DFT results

KNaRbIrH6 [F-43m, cubic] was studied in r2SCAN meta-GGA (remark: doubtful: two programs disagree under PBEsol), where its static dielectric constant equals 18.8.

Within HSE06 hybrid DFT, Ta2CoNi3 [R-3m, rhombohedral] is found to have a ΔH_f of 0.00 eV atom⁻¹.